Computed values

Rb₄KBa (space group #164), spin-restricted by r²SCAN => E_f 0.1 eV atom⁻¹
RaSiI (space group #82) by r²SCAN => E_f -1.2 eV atom⁻¹
SrLaC₄ (space group #141) by r²SCAN => E_f -0.2 eV atom⁻¹
NbMo (space group #221) by r²SCAN => E_f -0.1 eV atom⁻¹
MnIr₂Se₄ (space group #12) by r²SCAN => E_f -0.5 eV atom⁻¹
Sc₄TaV₃Ir₈Sb₈ (space group #81) by r²SCAN => E_f -0.8 eV atom⁻¹
HfZr₂Ta₂O₁₁ (space group #62) by r²SCAN => E_f -3.4 eV atom⁻¹
Cs₂TlCu₃O₃ (space group #82) by r2SCAN+U => E_f -0.9 eV atom⁻¹